Computed values

formula; space group; case; theory; WF [eV]
orthorhombic NiErGeSi2; Cmmm; (1 3 1) facet, spin-restricted; r2SCAN; 4.1